Calculated properties

## gas-phase dissociative ionization e⁻ + In(CH2tBu)Cl2 → InCl2⁺ + CH2tBu + 2 e⁻
B2GP-PLYP-D3(BJ)//ωB97X-D3(BJ) results
remark: not checked against measurements
thermodynamic energy threshold E_thr at 0 K: 10.79 eV

## the gas-phase dissociative electron attachment e⁻ + SnMe2(NH2)2 → SnMe2(NH2)⁻ + NH2
B2GP-PLYP-D3(BJ)//ωB97X-D3(BJ) results
remark: not checked against measurements
thermodynamic energy threshold E_thr at 0 K: 1.55 eV

## gas-phase dissociative ionization e⁻ + Ta(NtBu)Cl3 → TaCl3⁺ + NtBu + 2 e⁻
B2GP-PLYP-D3(BJ)//ωB97X-D3(BJ) results
remark: not checked against measurements
thermodynamic energy threshold E_thr at 0 K: 14.15 eV

## dissociative electron ionisation of an isolated BBrI2 molecule giving neutral BI2, Br⁺ and 2 outgoing electrons
B2GP-PLYP-D3(BJ)//ωB97X-D3(BJ) results
remark: not checked against measurements
thermodynamic energy threshold E_thr at 0 K: 15.81 eV

## electron-impact polar dissociation of Zn(NiPr2) gas to NiPr2⁻ + Zn⁺
r2SCAN-D4//ωB97X-D3(BJ) results
remark: not checked against measurements
thermodynamic energy threshold E_thr at 0 K: 9.33 eV

## gas-phase DEA reaction InF(OH)2 + e⁻ → In(OH)2⁻ + F
B2GP-PLYP-D3(BJ)//ωB97X-D3(BJ) results
remark: not checked against measurements
thermodynamic energy threshold E_thr at 0 K: 2.12 eV

## gas-phase ion-pair formation e⁻ + PN → P⁻ + N⁺ + e⁻, parent molecule: phosphorus mononitride
CCSD(T)//ωB97X-D3(BJ) results
remark: not checked against measurements
thermodynamic energy threshold E_thr at 0 K: 19.89 eV

## gas-phase dissociative electron attachment e⁻ + HfMe(NMe2)2 → Hf(NMe2)2 + CH3⁻
B2GP-PLYP-D3(BJ)//ωB97X-D3(BJ) results
remark: not checked against measurements
thermodynamic energy threshold E_thr at 0 K: 2.96 eV

## neutral loss of CO on electron ionization of gas-phase Ir(SiH3)(CO) (giving rearranged Ir(SiH3)⁺ + 2e⁻)
B2GP-PLYP-D3(BJ)//ωB97X-D3(BJ) results
remark: not checked against measurements
thermodynamic energy threshold E_thr at 0 K: 9.83 eV

## gas-phase dissociative ionization e⁻ + Se(OH)(OEt) → Se(OEt) + OH⁺ + 2 e⁻
CCSD(T)//ωB97X-D3(BJ) results
remark: not checked against measurements
thermodynamic energy threshold E_thr at 0 K: 15.83 eV

## the gas-phase ion-pair formation e⁻ + GaCl2(NSi2H6) → GaCl(NSi2H6)⁺ + Cl⁻ + e⁻
PBE0-D3(BJ)//ωB97X-D3(BJ) results
remark: not checked against measurements
thermodynamic energy threshold E_thr at 0 K: 8.01 eV

## gas-phase DEA reaction NbBr5 + e⁻ → NbBr4⁻ + Br
PBE0-D3(BJ)//ωB97X-D3(BJ) results
remark: not checked against measurements
thermodynamic energy threshold E_thr at 0 K: -0.54 eV

## Cl⁻ production by DEA to gas-phase MoCl2Br3 with MoClBr3 as the neutral fragment
CCSD(T)//ωB97X-D3(BJ) results
remark: not checked against measurements; some of this molecule's thresholds have a large triples correction
thermodynamic energy threshold E_thr at 0 K: -1.68 eV

## the gas-phase ion-pair formation e⁻ + SiMe3(NMe2) → SiMe3⁺ + NMe2⁻ + e⁻
ωB97M-V//ωB97X-D3(BJ) results
remark: not checked against measurements
thermodynamic energy threshold E_thr at 0 K: 9.71 eV

## the gas-phase ion-pair formation e⁻ + PHCl2 → PCl2⁺ + H⁻ + e⁻
r2SCAN-D4//ωB97X-D3(BJ) results
remark: not checked against measurements
thermodynamic energy threshold E_thr at 0 K: 10.90 eV

## the gas-phase dissociative electron attachment e⁻ + AlOF2 → AlF2⁻ + O
B2GP-PLYP-D3(BJ)//ωB97X-D3(BJ) results
remark: not checked against measurements
thermodynamic energy threshold E_thr at 0 K: 2.61 eV

## the gas-phase dissociative electron attachment e⁻ + AlHCl → AlCl⁻ + H
r2SCAN-D4//ωB97X-D3(BJ) results
remark: not checked against measurements
thermodynamic energy threshold E_thr at 0 K: 1.42 eV

## gas-phase electron-impact dissociative ionization e + BF3(NH3) → BF3⁺ + NH3 + 2e
r2SCAN-D4//ωB97X-D3(BJ) results
remark: not checked against measurements
thermodynamic energy threshold E_thr at 0 K: 15.67 eV

## gas-phase ion-pair dissociation e⁻ + SO2F → SO2⁺ + F⁻ + e⁻
PBE0-D3(BJ)//ωB97X-D3(BJ) results
remark: not checked against measurements
thermodynamic energy threshold E_thr at 0 K: 10.98 eV

## the gas-phase dissociative ionization e⁻ + AlCl(NMe2) → Al(NMe2) + Cl⁺ + 2 e⁻
B2GP-PLYP-D3(BJ)//ωB97X-D3(BJ) results
remark: not checked against measurements
thermodynamic energy threshold E_thr at 0 K: 16.22 eV

## the gas-phase dissociative ionization e⁻ + Nb(NMe2)3 → Nb(NMe2)2⁺ + NMe2 + 2 e⁻
ωB97M-V//ωB97X-D3(BJ) results
remark: not checked against measurements
thermodynamic energy threshold E_thr at 0 K: 9.02 eV

## the gas-phase dissociative electron attachment e⁻ + C2H5Cl → C2H5⁻ + Cl, parent molecule: chloroethane
r2SCAN-D4//ωB97X-D3(BJ) results
remark: not checked against measurements
thermodynamic energy threshold E_thr at 0 K: 3.85 eV

## the gas-phase dissociative electron attachment e⁻ + MoMeCl5 → MoMeCl4 + Cl⁻
ωB97M-V//ωB97X-D3(BJ) results
remark: not checked against measurements
thermodynamic energy threshold E_thr at 0 K: -2.50 eV

## gas-phase dissociative ionization e⁻ + SiF3(hfac) → SiF2(hfac) + F⁺ + 2 e⁻, hfac: hexafluoroacetylacetonato
r2SCAN-D4//ωB97X-D3(BJ) results
remark: not checked against measurements
thermodynamic energy threshold E_thr at 0 K: 21.86 eV

## gas-phase ion-pair dissociation e⁻ + SbOCl → SbO⁺ + Cl⁻ + e⁻
CCSD(T)//ωB97X-D3(BJ) results
remark: not checked against measurements
thermodynamic energy threshold E_thr at 0 K: 7.84 eV

## gas-phase dissociative ionization e⁻ + tBuNHNH2 → CH3C(CH2)(CH3)NHNH2⁺ (rearranged) + H + 2 e⁻, parent molecule: tert-butylhydrazine
ωB97M-V//ωB97X-D3(BJ) results
thermodynamic energy threshold E_thr at 0 K: 8.95 eV

## the gas-phase ion-pair formation e⁻ + C2H5Cl → CH2Cl⁺ + CH3⁻ + e⁻, parent molecule: chloroethane
CCSD(T)//ωB97X-D3(BJ) results
remark: not checked against measurements
thermodynamic energy threshold E_thr at 0 K: 12.41 eV

## gas-phase dissociative electron attachment e⁻ + GaCpMe2 → GaCpMe⁻ (rearranged) + CH3
r2SCAN-D4//ωB97X-D3(BJ) results
remark: not checked against measurements
thermodynamic energy threshold E_thr at 0 K: 1.37 eV

## the gas-phase dissociative electron attachment e⁻ + InMe(SiH3) → InMe + SiH3⁻
r2SCAN-D4//ωB97X-D3(BJ) results
remark: not checked against measurements
thermodynamic energy threshold E_thr at 0 K: -0.14 eV

## gas-phase ion-pair formation e⁻ + AsCl2(OtBu) → AsCl(OtBu)⁺ + Cl⁻ + e⁻
r2SCAN-D4//ωB97X-D3(BJ) results
remark: not checked against measurements
thermodynamic energy threshold E_thr at 0 K: 7.13 eV

## the gas-phase ion-pair formation e⁻ + ScCp3 → ScCp2⁺ + Cp⁻ + e⁻
r2SCAN-D4//ωB97X-D3(BJ) results
remark: not checked against measurements
thermodynamic energy threshold E_thr at 0 K: 6.42 eV

## gas-phase electron-impact dissociative ionization e + Co(CO)(NO) → Co(NO)⁺ + CO + 2e
r2SCAN-D4//ωB97X-D3(BJ) results
remark: not checked against measurements
thermodynamic energy threshold E_thr at 0 K: 9.71 eV